crystal, system, functional, remark, energy relative to the bulk β (C2/m) phase and free H2O at 0 K [meV per cation]
isolated slab of 6 cation layers cut parallel to the (100) plane of β-Ga2O3 (space group C2/m), "2×1 slab with H2O adsorbed on both sides, 5 per 35 Å² on each, indexed to a 12.2 × 3.0 × 5.8 Å cell", PBEsol on r²SCAN+rVV10 geometries, not checked against measurements, -199.5